[PBEsol] Cs3LaS6Sc2 (Cm, No. 8): Hill-averaged shear modulus GH = 23.85 GPa, polycrystalline Young's modulus (Hill) = 60.85 GPa, maximum phonon frequency at Γ (simulation cell) = 285.2 cm⁻¹, CsScS2–CsLaS2 mixing energy (R3m endmembers as reference) = 17.96 meV/atom, ν (Hill average) = 0.276, polycrystalline longitudinal sound velocity = 4.286 km s⁻¹
[MACE-MPA-0 (machine-learned potential)] AuNiSrZn (R3m, No. 160): Hill-averaged shear modulus GH = 23.39 GPa, polycrystalline Young's modulus (Hill) = 60.76 GPa, c11 = 107.3 GPa, c12 = 44.39 GPa, c13 = 21.29 GPa, c33 = 77.64 GPa
[PET-OMat-S (machine-learned potential)] MgTe7Zn6 (R3m, No. 160): Hill-averaged shear modulus GH = 17.39 GPa, polycrystalline Young's modulus (Hill) = 45.44 GPa, c11 = 66.29 GPa, c12 = 27.30 GPa, c13 = 22.78 GPa, c33 = 74.88 GPa
[PET-OMat-S (machine-learned potential)] CuGePAs (R3m): Hill-averaged shear modulus GH = 25.41 GPa, polycrystalline Young's modulus (Hill) = 68.12 GPa, c11 = 111.8 GPa, c12 = 65.02 GPa, c13 = 40.45 GPa, c33 = 124.4 GPa